Relaxed structures from a DFT study of Rh(Me-amd)(CO)2 adsorbed on Rh(111) precovered with 11.4 Al per nm²

They can include metastable forms and reference structures, such as a clean host or a free molecule. Learned potentials proposed many of the starting structures, and made any amorphous part.

A slab (Al18Rh100), relaxed in rev-vdW-DF2 with the first 50 atoms held:
118
Lattice="13.4753 0 0 -6.7377 11.67 0 0 0 27.5" pbc="T T F"
Rh 0 1.556 6
Rh 2.695 1.556 6
Rh 5.39 1.556 6
Rh 8.085 1.556 6
Rh 10.78 1.556 6
Rh -1.347 3.89 6
Rh 1.348 3.89 6
Rh 4.043 3.89 6
Rh 6.738 3.89 6
Rh 9.433 3.89 6
Rh -2.695 6.224 6
Rh 0 6.224 6
Rh 2.695 6.224 6
Rh 5.39 6.224 6
Rh 8.085 6.224 6
Rh -4.043 8.558 6
Rh -1.347 8.558 6
Rh 1.348 8.558 6
Rh 4.043 8.558 6
Rh 6.738 8.558 6
Rh -5.39 10.892 6
Rh -2.695 10.892 6
Rh 0 10.892 6
Rh 2.695 10.892 6
Rh 5.39 10.892 6
Rh 1.348 0.778 8.2
Rh 4.043 0.778 8.2
Rh 6.738 0.778 8.2
Rh 9.433 0.778 8.2
Rh 12.128 0.778 8.2
Rh 0 3.112 8.2
Rh 2.695 3.112 8.2
Rh 5.39 3.112 8.2
Rh 8.085 3.112 8.2
Rh 10.78 3.112 8.2
Rh -1.347 5.446 8.2
Rh 1.348 5.446 8.2
Rh 4.043 5.446 8.2
Rh 6.738 5.446 8.2
Rh 9.433 5.446 8.2
Rh -2.695 7.78 8.2
Rh 0 7.78 8.2
Rh 2.695 7.78 8.2
Rh 5.39 7.78 8.2
Rh 8.085 7.78 8.2
Rh -4.043 10.114 8.2
Rh -1.347 10.114 8.2
Rh 1.348 10.114 8.2
Rh 4.043 10.114 8.2
Rh 6.738 10.114 8.2
Rh 4.046 2.333 10.346
Rh -5.385 9.333 10.347
Rh -4.039 11.669 10.345
Rh 8.089 -0.001 10.373
Rh -1.344 2.344 10.372
Rh 1.347 2.333 10.367
Rh 6.739 2.331 10.378
Rh 9.427 2.338 10.354
Rh -0.003 4.659 10.378
Rh 2.696 4.671 10.373
Rh 5.392 4.667 10.358
Rh 8.084 4.664 10.369
Rh 10.778 4.67 10.351
Rh -4.041 7.004 10.371
Rh -1.355 7.007 10.353
Rh 1.346 7.002 10.351
Rh 4.051 6.996 10.374
Rh 6.742 6.999 10.358
Rh -2.692 9.337 10.376
Rh 0.004 9.334 10.379
Rh 2.687 9.34 10.352
Rh 5.393 9.333 10.358
Rh -1.344 11.668 10.372
Rh 4.052 11.665 10.358
Rh 6.73 11.667 10.374
Rh 10.794 1.55 12.555
Rh 2.677 1.555 12.567
Rh 8.102 1.57 12.64
Rh -1.379 3.901 12.625
Rh 1.335 3.895 12.642
Rh 4.04 3.908 12.572
Rh 6.717 3.909 12.609
Rh 9.444 3.916 12.592
Rh -2.705 6.207 12.582
Rh 0.011 6.221 12.563
Rh 2.691 6.22 12.62
Rh 5.391 6.231 12.65
Rh 8.066 6.234 12.617
Rh -1.352 8.543 12.646
Rh 1.37 8.535 12.603
Rh 4.056 8.554 12.567
Rh 6.721 8.55 12.566
Rh -5.395 10.909 12.562
Rh -2.713 10.903 12.596
Rh 0.005 10.896 12.641
Rh 2.73 10.886 12.606
Rh 5.391 10.88 12.619
Rh -0.004 1.558 12.683
Rh 5.36 1.578 12.654
Rh -4.077 8.576 12.663
Al 5.306 0.025 14.616
Al 8.232 0.021 14.6
Al 1.502 0.677 14.591
Al 11.933 0.658 14.582
Al 6.702 2.402 14.618
Al 3.712 2.513 14.579
Al 9.773 2.497 14.568
Al -0.09 3.195 14.598
Al 8.018 4.713 14.582
Al 4.081 5.373 14.591
Al 1.3 5.593 14.594
Al -1.318 6.694 14.572
Al 9.419 6.959 14.6
Al 5.399 7.905 14.576
Al 0.081 9.214 14.598
Al 2.856 9.259 14.557
Al -2.762 9.388 14.62
Al 7.746 9.53 14.577
